Simulation summary

SiC(110) (F-43m)/Bi4Ge3O12(110) stack; r²SCAN+rVV10; work of separation (WoS) 2.37 J/m2; minimum distance across the interface d_min 1.62 Å; interface dipole Δ 1.39 eV
LaFeO3(100)/CdTe(110) stack; r²SCAN+rVV10; work of separation (WoS) 0.66 J/m2; minimum distance across the interface d_min 2.21 Å; interface dipole Δ -0.51 eV
NbRu(101)/AgInTe2(110) stack; r²SCAN+rVV10 (remark: this method failed a lab check: work of separation); work of separation (WoS) 2.20 J/m2
ZnSnP2(100) with an InP(100) overlayer, coincidence cell 3; HSE06 (remark: not checked against measurements); valence-band edge of InP above that of ZnSnP2 -0.11 eV; conduction-band edge of InP above that of ZnSnP2 -0.45 eV
VGe2/6H-SiC(0001) Schottky contact; r2SCAN; interfacial energy per unit area (γ_int) 2.06 J/m2
Pd3Sn/InGaAs2(001) Schottky contact; r2SCAN; interfacial energy per unit area (γ_int) 0.55 J/m2
rhombohedral InSe(0001) with a Mg2Sn(111) overlayer; r²SCAN+rVV10 with HSE06 band edges; valence-band edge of Mg2Sn above that of InSe 1.59 eV; conduction-band edge of Mg2Sn above that of InSe 0.51 eV
amorphous Hf0.6Mg0.4O1.6 on Si; dielectric-dependent PBE0 (remark: a learned potential made the glass; this method failed its lab check); computed electronic band gap of the insulating layer 6.239 eV